Simulation summary

formula, symmetry, functional, remark, formation energy [eV/atom]
Pt2CoCu9, P4/mmm, PW91, -, 0.0
orthorhombic Cu2Zn3O5, Imm2, AM05, doubtful, -1.0
monoclinic BiTaSe4, Cm, LDA, doubtful: it includes the strain energy of another functional's geometry, -0.4
NaRb3H4, C2, PBE, -, -0.1